Al0.67Sc0.33N, layered hexagonal, buckling suppressed by constraint, cation-site dopants Zn (8.33%) and Ti (8.33%), σ = 0, single SQS configuration, Al24Sc16Ti4Zn4N48 by r2SCAN+rVV10 (remark: not checked against measurements) => energy relative to the wurtzite phase 43.0 meV per formula unit